Calculated properties

RbTmCoF6 in No. 74 by PBE+U → heat of formation -3.45 eV/atom
PbSrTiSnO6 in No. 123 by PBE → heat of formation -2.16 eV/atom
Ho2Fe17C in No. 12 by PBE → heat of formation -0.04 eV/atom
Cs2ZrF6 in P-3m1 by PBE (remark: doubtful: it includes the strain energy of another functional's geometry) → heat of formation -3.43 eV/atom
GeZn3O4 in No. 123 by PBEsol → heat of formation -1.13 eV/atom
Ga7N2P3As2 in No. 44 by PBEsol → heat of formation -0.24 eV/atom
KGe3VO9 in No. 188 by PBE+U → heat of formation -2.16 eV/atom
Sr3Ta2SnO9 in No. 123 by MACE-MPA-0 (machine-learned potential) → heat of formation -2.79 eV/atom
Ba2ZrTiO6 in No. 25, input geometry: Pmm2, No. 25 by MACE-MPA-0+D3(BJ) (machine-learned potential) → heat of formation -3.38 eV/atom
CdSe in No. 154 by LDA → heat of formation -0.45 eV/atom; vs observed: CdSe (P63mc): formation enthalpy = -136.1 kJ/mol (298 K)
TiTa2NbO8 in No. 35 by WC (remark: doubtful: it includes the strain energy of another functional's geometry) → heat of formation -2.78 eV/atom
NaSi in No. 225 by PBEsol → heat of formation 0.94 eV/atom
ThO2 in Fm-3m by PBEsol → heat of formation -3.97 eV/atom; vs observed: formation enthalpy = -1222 kJ/mol (298 K)
VW3Ge2Si6 in No. 8 by r2SCAN (remark: doubtful: it includes the strain energy of another functional's geometry) → heat of formation -0.22 eV/atom
TaSiC2 in R3m by rVV10 (remark: doubtful: it includes the strain energy of another functional's geometry) → heat of formation 0.09 eV/atom
ZnMn2Te4 in No. 227 by SCAN (remark: doubtful: it includes the strain energy of another functional's geometry) → heat of formation -0.41 eV/atom
CoNi3Ge2Si2 in Pm by PBE → heat of formation -0.36 eV/atom
BaSrHf2O6 in Imm2 by MACE-MPA-0 (machine-learned potential) → heat of formation -3.53 eV/atom
ordered Sn0.5Si0.5O2 in No. 4 by PBE (remark: doubtful: it includes the strain energy of another functional's geometry) → heat of formation -1.90 eV/atom
BiAlO3 in No. 99 by r2SCAN (remark: doubtful: it includes the strain energy of another functional's geometry) → heat of formation -2.31 eV/atom
ordered MnSe0.5Te0.5 in No. 187 by PBE → heat of formation -0.29 eV/atom
Pb5HgTe6 in No. 187 by r2SCAN (remark: doubtful: it includes the strain energy of another functional's geometry) → heat of formation -0.32 eV/atom
Ru2C3 in No. 194 by PBEsol → heat of formation 0.51 eV/atom
Be2InN2Cl in P-6m2 by SevenNet-l3i5+D3(BJ) (machine-learned potential) → heat of formation -0.50 eV/atom
GaAlSe3 in R-3c by MACE-MPA-0 (machine-learned potential) → heat of formation -0.54 eV/atom
Ca2TiSnO6 in No. 123 by SCAN → heat of formation -2.91 eV/atom
Dy2Gd2Ni13B4 in No. 65 by PBE+U → heat of formation -0.37 eV/atom
FeCo2MnNi4 in No. 115 by PBEsol → heat of formation -0.03 eV/atom
V2HfMoO8 in Cmmm by LDA (remark: doubtful: it includes the strain energy of another functional's geometry) → heat of formation -2.78 eV/atom
Pb4ZnS2Te3 in No. 8 by PET-OMat-S (machine-learned potential) → heat of formation -0.40 eV/atom
ordered InP0.8As0.2 in No. 160 by LDA → heat of formation -0.21 eV/atom
InP3 in No. 166 by PBE → heat of formation -0.08 eV/atom